Computed values

According to PBE+D3(BJ), ordered InSe0.5S0.5 (space group Cm, no. 8) has a cell length a of 16.55 Å, a b-axis lattice constant of 3.961 Å, a lattice parameter c of 13.71 Å, a density ρ of 5.084 g/cm3, a mean nearest-neighbour (NN) spacing of 2.582 Å and a conventional unit cell angle β of 97.92 deg.
At the DFT-PBE level, a N dopant on an O site (next to 2 Ru and 1 W) in WRuO4 (space group Cmmm, no. 65) (-2% equibiaxial strain parallel to (010), a {110} plane of the underlying tetragonal lattice, N doping level 25%) shows a cell length a of 6.681 Å, a b-axis lattice constant of 6.974 Å, a lattice parameter c of 2.774 Å, an average distance from the impurity site to the 3 nearest atoms of 1.923 Å and a relative variation of the volume per atom of 0.147 %.
At the DFT-r2SCAN level, an Au dopant on a Pt site in pyrite-type PtSb2 (on 1 of 8 sublattice sites) shows a cell length a of 6.530 Å, an average distance from the impurity site to the 6 nearest atoms of 2.767 Å and a relative variation of the volume per atom of 1.322 %.
At the DFT-PBEsol level, a N dopant on an O site (site 1 of 6) in ordered Ga0.5Al1.5O3 (space group Cm, no. 8) (on 1 of 18 sublattice sites) shows a cell length a of 11.99 Å, a b-axis lattice constant of 2.964 Å, a lattice parameter c of 5.691 Å, an average distance from the impurity site to the 3 nearest atoms of 1.907 Å and a relative variation of the volume per atom of 0.892 %.
According to DFT-PBEsol, rhombohedral Al4C3 (space group R-3m, no. 166) (ε_biaxial = +1.5%, strain plane (0001)) has a cell length a of 3.389 Å and a lattice parameter c of 24.89 Å. As measured, unstrained Al4C3 (rhombohedral, R-3m) has a = 3.325, c = 24.94 Å.
At the DFT-PBEsol level, a thin (110)-oriented layer of Cu (with a thickness of about 8 Å) shows a cell length a of 2.529 Å, a b-axis lattice constant of 3.577 Å, a mean nearest-neighbour (NN) spacing of 2.453 Å and an out-of-plane distance between the outermost atoms of 6.115 Å.
According to DFT-PBEsol, Zn substituting for Al (site 2 of 2) in ScInAl2O6 (space group R3) (1 in 8) has a cell length a of 5.134 Å, a lattice parameter c of 13.39 Å, an average distance from the impurity site to the 6 nearest atoms of 2.061 Å and a relative variation of the volume per atom of 1.988 %.
According to DFT-r2SCAN, a Cd substitutional in beta-La (on 1 of 27 sublattice sites) has a cell length a of 5.243 Å, an average distance from the impurity site to the 12 nearest atoms of 3.635 Å and a relative variation of the volume per atom of -1.781 %.